Simulation summary

Calculations on Hf3Ta2Se8Te2 (P3m1, trigonal) (at 2 gigapascals) with r²SCAN+D3(BJ) yield a change in volume of -5.058 %.

Calculations on ordered GaTe0.5Se0.5 (P-6m2, hexagonal) (at 2 gigapascals) with PBE+D3(BJ) yield a change in volume of -5.585 %.

Calculations on paraelectric LiNbO3 (R-3c, rhombohedral) (at 5 gigapascals) with GGA-PBE yield a change in volume of -3.108 %.

Calculations on WSTe (R3m, rhombohedral) (at 2 gigapascals) with PBE+D3(BJ) yield a change in volume of -3.165 %.